Simulation summary

With r2SCAN+U, scaled to measurement, we obtain for Zn2SiO4 (I-42d) a Mn²⁺ emission energy (r2SCAN+U) of 2.31 eV.
Calculations on Mn₂FeSn₃ (#65) with r2SCAN meta-GGA yield a net spin moment of 0.00 μB per atom.
With r2SCAN+rVV10, we obtain for ZrAuIn (#189) a cell volume per atom of 20.4 Å3/atom.
Calculations on a (103) slab of TbAl₄ (#74) with r2SCAN meta-GGA yield a surface energy γ of 1.25 J/m².